Q: What does PBEsol give for GaAs in I-4m2, no. 119 (-3% biaxial strain in the (001) plane)?
A: The lattice constant a is 3.883 Å and the unit-cell edge length c is 5.874 Å.

Task: estimate the PBEsol result for the Te(As) defect in In5PAs4 in I-4, no. 82 (8.33% Te-doped).
Answer: lattice constant a 9.632 Å, unit-cell edge length c 6.101 Å, doped-site bond distance d_avg, averaged over the 4 nearest neighbours 2.882 Å and relative variation of the volume per atom 2.503 %

Q: What does PBEsol give for the Ge(Si) defect (site 1 of 2) in G-phase Ta6Ni16Si7 (1/7 substitution)?
A: The lattice constant a is 11.15 Å, the doped-site bond distance d_avg, averaged over the 8 nearest neighbours is 2.286 Å and the relative variation of the volume per atom is 0.772 %.

Q: What does PBE give for the F(O) defect (2-fold site) in BaPbZr2O6 in Pmm2, no. 25 (8.33% F-doped)?
A: The lattice constant a is 4.208 Å, the b is 8.518 Å, the unit-cell edge length c is 4.236 Å, the doped-site bond distance d_avg, averaged over the 2 nearest neighbours is 2.237 Å and the relative variation of the volume per atom is 0.636 %.

Task: estimate the PBE result for the Ge(In) defect in corundum-type In2O3 in R-3c, no. 167 (1/12 substitution).
Answer: lattice constant a 5.557 Å, unit-cell edge length c 14.71 Å, doped-site bond distance d_avg, averaged over the 6 nearest neighbours 2.013 Å and relative variation of the volume per atom -1.188 %

Task: estimate the PBE+D3(BJ) result for the P(Se) defect (site 3 of 3) in Hf4Se3Te5 in P3m1, no. 156 (16.7% P-doped).
Answer: lattice constant a 3.794 Å, unit-cell edge length c 25.48 Å, doped-site bond distance d_avg, averaged over the 3 nearest neighbours 2.558 Å and relative variation of the volume per atom -2.006 %

Q: What does r2SCAN give for MgZn3O4 in Pm-3m, no. 221?
A: The lattice constant a is 4.259 Å.

Task: estimate the PBE result for the O(N) defect (next to 3 In and 3 Sc) in Sc2InN3 in P-3m1, no. 164 (1/12 substitution).
Answer: lattice constant a 3.246 Å, unit-cell edge length c 7.909 Å, doped-site bond distance d_avg, averaged over the 6 nearest neighbours 2.346 Å and relative variation of the volume per atom -0.024 %

Experiment gives Fe3Ge (Pm-3m) a = 3.66 Å (cubic L1_2 (ε1)).
Q: What does PBEsol give for L12 Fe3Ge?
A: The lattice constant a is 3.597 Å, the calculated density is 8.569 g/cm^3, the average nearest-neighbour interatomic distance is 2.543 Å and the separation of the closest pair of atoms is 2.543 Å.

Q: What does PBEsol give for VMoN2 in P-3m1?
A: The lattice constant a is 2.782 Å, the unit-cell edge length c is 5.444 Å, the calculated density is 7.958 g/cm^3, the average nearest-neighbour interatomic distance is 2.080 Å and the separation of the closest pair of atoms is 2.055 Å.

Task: estimate the PBEsol result for Zr3Sn in Fm-3m.
Answer: lattice constant a 6.991 Å

Task: estimate the r2SCAN result for the Zn(Ga) defect (4-fold site) in inverse spinel MgGa2O4 in Imma, no. 74 (1/16 substitution).
Answer: lattice constant a 5.811 Å, b 5.914 Å, unit-cell edge length c 8.269 Å, doped-site bond distance d_avg, averaged over the 4 nearest neighbours 1.954 Å and relative variation of the volume per atom 0.539 %

Task: estimate the PBE+D3(BJ) result for the Ga(Ti) defect in TiSnS4 in C2/m, no. 12 (25% Ga-doped).
Answer: lattice constant a 12.51 Å, b 3.565 Å, unit-cell edge length c 6.227 Å, doped-site bond distance d_avg, averaged over the 6 nearest neighbours 2.478 Å and relative variation of the volume per atom -0.899 %

Q: What does PBE give for InGaAl4N6 in Cm, no. 8?
A: The lattice constant a is 11.83 Å, the b is 3.206 Å, the unit-cell edge length c is 7.613 Å and the interaxial angle β in the conventional cell is 104.7 deg.

Q: What does r2SCAN+D3(BJ) give for Pt4S2Se3Te3 in P3m1?
A: The lattice constant a is 3.805 Å and the unit-cell edge length c is 20.77 Å.

Task: estimate the PBE result for GeSiO4 in Cc, no. 9.
Answer: lattice constant a 9.910 Å, b 10.54 Å and unit-cell edge length c 9.841 Å